crystal  space group  system  theory  work function [eV]
Ba₂BiF₂(103) surface  I4/mmm  -  r²SCAN  3.1
Ni₂As(303̄2) surface  P6̄2m  nonmagnetic calculation  r²SCAN  4.8
Zr₂Zn₂In(111) surface  Cmmm  -  r²SCAN  4.1
YPdAg  Cmcm  (010) surface  r²SCAN  3.9
CaPtZn2  Cmcm  (010) surface  r²SCAN  2.8
Ca₃Ag₃Zn₈(100) surface  Immm  -  r²SCAN+rVV10  3.8
Zr₂TiN₂(010) surface  C2/m  -  r²SCAN  3.4
ScIrAl(001) surface  Pnma  -  r²SCAN  3.5
TaMoB  P4/mbm  (211) surface  r²SCAN  4.4
NbW(101) surface  Cmmm  -  r²SCAN+rVV10  4.0
LaRhIn₂(130) surface  Cmcm  -  r²SCAN  3.9
AgIn(100) surface  Pnma  -  r²SCAN  4.1
PdTe₅(001) surface  P2/m  -  r²SCAN  4.6
Zr₅N₂(711̄) surface  C2/c  -  PBEsol  3.3
La₃O₃Se(001) surface  C2/m  -  r²SCAN  2.6
Nb₃Mo(210) surface  Pm3̄n  -  r²SCAN  4.0
Ta₂PtBe₂(210) surface  P4/mbm  -  r²SCAN  4.8
AcGe₂(103) surface  I4₁/amd  -  r²SCAN  3.9
TiMo₂B₂(100) surface  P4/mbm  -  r²SCAN  4.2
Cs₂PbBi₂(201̄) surface  C2/m  -  r²SCAN+rVV10  2.4
Ni3Bi2Se2  R-3m  (0001) surface, no spin  r²SCAN+rVV10  4.4
NiRh3Cd2  R-3m  (10-17) surface, no spin  r²SCAN  4.4
Nb₁₄S₅(103) surface  Pnma  -  r²SCAN+rVV10  3.9
Ta₄V₉(011̄2) surface  R3̄m  -  r²SCAN  3.9
RuNbO₄(201) surface  C2/m  -  r²SCAN  5.0
Rh₃BSb(0001) surface  P6₃/m  -  r²SCAN  4.7
Er₂FeCo₂(130) surface  Cmce  -  r²SCAN  3.5
Cs₃P₂(010) surface  C2/c  -  r²SCAN+rVV10  0.9
Ti₉C₂N₄(0001) surface  P3̄c1  -  PBEsol  4.5
ScSi₃(130) surface  Cmcm  -  r²SCAN  4.4
Nb₂MoB₂(100) surface  P4/mbm  -  r²SCAN  4.0
Nb₃O(202̄5) surface  R3̄c  -  r²SCAN  3.7